Cu at the Hf position (CuHf) in HfZrO4 (hafnium zirconate) (No. 7) (polar orthorhombic phase, Hf and Zr in alternate (001) planes, charge -2, spin 1/2, about C1 symmetry, nucleus: O with 1 Hf at 2.11 Å, 2 Zr at 2.12 to 2.21 Å and 1 Cu at 2.19 Å, 2.19 Å from the atom with the most spin) was studied in HSE06 hybrid DFT, where its principal component of A(¹⁷O) with the smallest absolute value equals -17.5 MHz, its oxygen-17 hyperfine interaction tensor eigenvalue with the middle absolute value equals -17.6 MHz, its ¹⁷O A-tensor eigenvalue of largest magnitude equals -41.5 MHz and its core spin-polarisation contribution to A_iso(¹⁷O) equals 5.99 MHz. Within HSE06 hybrid DFT, Al on Hf's site in monoclinic HfO2 (P21/c) (charge +1, spin 1, about C1 symmetry, nucleus: O with 1 Al at 1.99 Å and 3 Hf at 2.20 to 2.55 Å, 3.07 Å from the atom with the most spin) (remark: a lower, rearranged state exists) is found to have a principal component of A(¹⁷O) with the smallest absolute value of -0.47 MHz, an oxygen-17 hyperfine interaction tensor eigenvalue with the middle absolute value of -1.12 MHz, a ¹⁷O A-tensor eigenvalue of largest magnitude of -21.9 MHz and a core spin-polarisation contribution to A_iso(¹⁷O) of 6.04 MHz.